CuSi in Immm, no. 71, Ni at infinite dilution by PBEsol -> solution energy of Ni on the Cu site -1.11 eV, solution energy of Ni on the Cu site at saturation 0.24 eV, Ni_Cu defect relaxation volume ΔV_rel -2.8 Å3